Calculated properties

Q: What does PBEsol give for Ga6Al2P4Sb3As (space group Cm)?
A: The E_mix (ref. Ga3AlP2Sb2 and Ga3AlP2As2, both Pm) is 6.061 meV/atom.

Task: estimate the rSCAN result for Ga3AlP2SbAs (space group P1) (remark: doubtful: it includes the strain energy of another functional's geometry).
Answer: E_mix (ref. Ga3AlP2Sb2 and Ga3AlP2As2, both Pm) 11.71 meV/atom